gaseous Hf(NH2)2(NMe2), name: diamido(dimethylamido)hafnium by ωB97X-D3(BJ) => Hirshfeld atomic charge of Hf 0.55 e, Hirshfeld charge per amido ligand -0.20 e, Hirshfeld partial charge of the N(CH3)2 ligand -0.15 e, Hirshfeld spin population on the Hf atom 0.93, Hirshfeld spin population of each amido (NH₂) group 0.02, Hirshfeld α − β electron population of the N(CH₃)₂ fragment 0.03
(201) twin boundary in the monoclinic phase of HfO2 by r2SCAN => maximum interstitial hole radius (hole center to nearest nucleus) 2.35 Å
fluorinated (-111) surface of monoclinic ZrO2 with 18.0 F atoms per nm², ligand transfer F* + SiHCl(CH3)2 → Cl* + SiHF(CH3)2, which hands Cl to a top Zr atom (originally bonded to 5 F and 3 O), 1.33 nm² supercell by ωB97M-V//r²SCAN+rVV10 (remark: r2SCAN+rVV10 missed its lab check on barriers; a lower path may exist; the starting site has a lower form; the surface is metastable, as it has a lower form) => barrier height measured from the adsorbed state 1.58 eV, TS energy relative to separated reactants 0.90 eV, reverse activation barrier relative to the adsorbed products 0.56 eV
the reaction Rh(CH2CHCH)* → Rh* + CH2CHCH* on Si-terminated MnP-type RhSi(011) (axes b < a < c) by r²SCAN+rVV10//rev-vdW-DF2 (remark: this method puts whole depositions too far uphill) => reaction energy for separately adsorbed reactants and products 0.30 eV
clean (10-10) surface of AlN, S atom (in C2H5S; bonded to C, and to 2 Al of the surface) of reacted EtSH (split into C2H5S (on Al) and H (on N)), surface coverage 1.08 nm⁻² by PBEsol ΔSCF on r²SCAN+rVV10 geometries (remark: its lab check passed, but had no case like this; other products may be lower) => BE(S 2p3/2) relative to E_vac of the surface prior to adsorption (single-line experimental calibration) 167.11 eV
gaseous Hf(NMe2)2, name: bis(dimethylamido)hafnium by PBE0-D3(BJ)//ωB97X-D3(BJ) (remark: not checked against measurements; more diffuse functions might bind the anion more; the ion is at best metastable) => EA_ad 0.09 eV, vertical electron detachment energy of the anion 0.25 eV
InGaZnO4 (indium gallium zinc oxide) (P2/m, No. 10), Si-for-Ga substitution (Si(Ga)), Ga and Zn ordered in rows, charge +1, Cs symmetry, local vibrational mode: the 3rd highest of 4, mainly a stretch of O-Si by r2SCAN (remark: its lab check passed, but had no case like this) => harmonic frequency ω 810 cm⁻¹, harmonic LVM frequency ω with ³⁰Si instead of ²⁸Si as the defect Si atom 808 cm⁻¹
amorphous SiO2 surface at a coverage of 4.1 F atoms per nm², O atom (in C3H6O; bonded to C, and to Si of the surface) of reacted acetone (inserted into a surface Si-O bond), surface coverage 0.69 nm⁻² by HSE06 ΔSCF on r²SCAN+rVV10 geometries (remark: not checked against measurements; one small patch, and a learned potential made the glass; the surface is metastable, as it has a lower form; other products may be lower) => core-level O 1s binding-energy shift (relative to O bonded to C in gaseous acetone) 0.45 eV